First-principles data

La3Ir4Zn7 in No. 12, 193Ir Mössbauer resonance by DFT-r2SCAN -> average isomer shift relative to Ir metal 1.07 mm/s